DFT results

We ran PET-OMat-S (machine-learned potential) on a neutral Pt vacancy (V_Pt) in RuPtNi2Al4 in P4mm (pure-element reservoirs, 32-atom supercell) and found that its E_f is 1.87 eV. When a neutral Hf-on-Zr antisite (Hf_Zr) (site 2 of 2) in ScHfZr6 in P-6m2 (pure-element reservoirs, 24-atom supercell) is calculated with r2SCAN, the E_f is 0.03 eV.